Calculations on CdScAsSe in R3m, no. 160 (cell parameters taken from CdYAsSe) with PBEsol0 yield a calculated band gap of 2.77 eV. Calculations on CrTiSiC3 in P3m1, no. 156 (cell parameters taken from WTiSiC3) with HISS (remark: doubtful) yield a calculated band gap of 0.63 eV. With r2SCAN+rVV10, we obtain for La6Sn3O2 in I4/mmm, no. 139 a calculated band gap of 0.00 eV. Calculations on ordered In0.25Ga0.75As in Pmm2, no. 25 ((010) plane strained biaxially by -1%) with HSE06 yield a calculated band gap of 0.94 eV. Experiment gives In0.25Ga0.75As (alloy, F-43m) a band gap of 1.18 eV (film, strained on GaAs, optical measurement). Calculations on reidite (ZrSiO4) ((001) plane strained biaxially by +1.6%) with DD-PBE0 yield a calculated band gap of 6.51 eV. In experiments on unstrained ZrSiO4 (amorphous), the band gap is 6.0 eV. With RS-DDH, we obtain for Ga2AlPAs2 in P3m1 a calculated band gap of 1.73 eV. With vdW-DF3-opt2, we obtain for Ti2CSi in Pmc21, no. 26 a calculated band gap of 0.00 eV. Calculations on ordered Ga0.2Al0.8Sb0.4As0.6 in R3m, no. 160 with SCAN (remark: doubtful: the gap is so narrow that the bands may be crossed or inverted) yield a calculated band gap of 0.14 eV.